[PET-OMat-S+D3(BJ) (machine-learned potential)] trigonal In₂GaN₃ (indium gallium nitride) (P-3m1), uniaxial strain ε = +0.75% along [0001]: energy relative to the unstrained structure = 0.704 meV atom⁻¹, longitudinal stress in uniaxial tension (+) or compression (−) = 2.583 GPa
[DFT-PBEsol] monoclinic In₅P₃AsSb (Cm), +2.25% isotropic strain within the (001) plane: energy relative to the unstrained structure = 7.873 meV atom⁻¹, average in-plane normal stress (+ tensile, − compressive) = 1.993 GPa
[DFT-r2SCAN] In2S3 (R-3c), -0.5% biaxial strain in the (10-10) plane: energy relative to the unstrained structure = 0.399 meV atom⁻¹, average in-plane normal stress (+ tensile, − compressive) = -0.585 GPa
[rev-vdW-DF2] tetragonal TiGeO₄ (I-4m2), +2.4% isotropic strain within the (001) plane: energy relative to the unstrained structure = 10.17 meV atom⁻¹, average in-plane normal stress (+ tensile, − compressive) = 5.858 GPa
[MS0] cubic Al₄N₃P (P-43m), +1.5% isotropic strain within the (001) plane: energy relative to the unstrained structure = 3.958 meV atom⁻¹, average in-plane normal stress (+ tensile, − compressive) = 3.454 GPa
[PET-MAD-S 1.6 (machine-learned potential)] trigonal Mg₃ZnO₄ (magnesium zinc oxide) (P3m1), uniaxial strain ε = -1% along [0001]: energy relative to the unstrained structure = 0.547 meV atom⁻¹, longitudinal stress in uniaxial tension (+) or compression (−) = -1.528 GPa
[HISS] NiAs-type TiSe (P63/mmc), -1% biaxial strain in the (11-20) plane (remark: doubtful: the reference from which the result counts may be unsound): energy relative to the unstrained structure = -1.091 meV atom⁻¹
[DFT-PBEsol] wurtzite ZnO, +1.2% isotropic strain within the (10-10) plane: energy relative to the unstrained structure = 1.963 meV atom⁻¹, average in-plane normal stress (+ tensile, − compressive) = 2.240 GPa
[PET-MAD-S 1.6 (machine-learned potential)] monoclinic Pb₂Cd₂SSe₃ (Pm), [001]–[010] shear strain: +2.4%: energy relative to the unstrained structure = 0.886 meV atom⁻¹, shear stress = 0.476 GPa
[DFT-r2SCAN] zinc-blende BeSe (F-43m), -0.5% isotropic strain within the (001) plane: energy relative to the unstrained structure = 0.397 meV atom⁻¹, average in-plane normal stress (+ tensile, − compressive) = -0.746 GPa
[PET-OMAD-S+D3(BJ) (machine-learned potential)] rhombohedral Mg₂Cd₃S₅ (magnesium cadmium sulfide) (R-3m), +1% isotropic strain within the (10-10) plane: energy relative to the unstrained structure = 1.698 meV atom⁻¹, average in-plane normal stress (+ tensile, − compressive) = 1.488 GPa
[PET-OMAD-S (machine-learned potential)] WSe3 (Pm-3m), +2.4% biaxial strain in the (001) plane: energy relative to the unstrained structure = 19.91 meV atom⁻¹, average in-plane normal stress (+ tensile, − compressive) = 4.253 GPa
[DFT-r2SCAN] hexagonal MgMoN₂ (magnesium molybdenum nitride) (P6₃/mmc), uniaxial strain ε = -1% along [0001]: energy relative to the unstrained structure = 1.719 meV atom⁻¹, longitudinal stress in uniaxial tension (+) or compression (−) = -5.423 GPa
[LAK] zinc-blende InSb (F-43m), +2% uniaxial strain along [110], other dimensions held: energy relative to the unstrained structure = 2.912 meV atom⁻¹, longitudinal stress in uniaxial tension (+) or compression (−) = 1.430 GPa
[SevenNet-0 (machine-learned potential)] RbIn2TlSe4 (P-6m2), -1% biaxial strain in the (10-10) plane: energy relative to the unstrained structure = 0.844 meV atom⁻¹, average in-plane normal stress (+ tensile, − compressive) = -0.470 GPa
[DFT-r2SCAN] MgHg2S3 (Cc), +3.6% uniaxial strain along [010]: energy relative to the unstrained structure = 4.621 meV atom⁻¹, longitudinal stress in uniaxial tension (+) or compression (−) = 1.674 GPa